DFT results

[PET-OMAD-S (machine-learned potential)] CuGaLi₆ in P-6m2: energy of formation = -0.07 eV per atom
[r2SCAN meta-GGA] InAlN2 in P-6m2: energy of formation = -0.46 eV per atom
[SevenNet-0 (machine-learned potential)] Pb2ZrHfO6 in P4/mmm: energy of formation = -2.49 eV per atom
[DFT (PBEsol)] Ba₃HfO₉Zr₂ in Cmmm: energy of formation = -3.39 eV per atom
[DFT (PBE)] Hf₂O₈SiSn in Pmmm (remark: doubtful: it includes the strain energy of another functional's geometry): energy of formation = -2.58 eV per atom
[PBE+U] Ca3Gd2Al9 in R3m: energy of formation = -0.34 eV per atom
[optB88-vdW] GeNb₂Si₃Ti₂ in Pmm2 (remark: doubtful: it includes the strain energy of another functional's geometry): energy of formation = -0.30 eV per atom
[DFT (PBEsol)] MoO₆W in P4/mmm: energy of formation = -2.04 eV per atom
[DFT (PBEsol)] GeO₈Pb₂Si in Cmm2: energy of formation = -1.50 eV per atom
[PET-OMat-S (machine-learned potential)] CuN₂RbTi in P-4m2: energy of formation = -0.56 eV per atom
[DFT-LDA] rock salt vanadium monocarbide: energy of formation = -0.53 eV per atom [experimental value: formation enthalpy = -101.78 kJ/mol (298 K)]
[vdW-DF-cx] IrO₄Ta in P2₁/c (remark: doubtful: it includes the strain energy of another functional's geometry): energy of formation = -2.03 eV per atom